[HSEsol] CaMg12Cd3Te16 (I-43m): magnetic moment = 0.0 μ_B/atom
[DFT-r2SCAN] FeCo3Ga4 (P4/mmm): magnetic moment = 0.0 μ_B/atom
[DFT-r2SCAN] La2ZnO4 (Pnma): magnetic moment = 0.0 μ_B/atom
[DFT-r2SCAN] B6P (boron subphosphide) (R-3m): magnetic moment = 0.0 μ_B/atom
[DFT-r2SCAN] Pb5(PO4)3F (P63/m): magnetic moment = 0.0 μ_B/atom
[DFT-r2SCAN] La12Ni23Rh36Pd (P-6m2): magnetic moment = 0.0 μ_B/atom
[DFT-r2SCAN] Ti4NiSb2 (I4/mcm): magnetic moment = 0.0 μ_B/atom
[r2SCAN+rVV10] K2Pd3Te4 (Fmmm): magnetic moment = 0.0 μ_B/atom
[DFT-r2SCAN] Cd2GeS4 (I-4): magnetic moment = 0.0 μ_B/atom
[DFT-r2SCAN] Hg7Cd4 (P-6m2): magnetic moment = 0.0 μ_B/atom
[DFT-r2SCAN] BeGeAsP (Cc): magnetic moment = 0.0 μ_B/atom
[r2SCAN+rVV10] O3-LiMoO2: magnetic moment = 0.0 μ_B/atom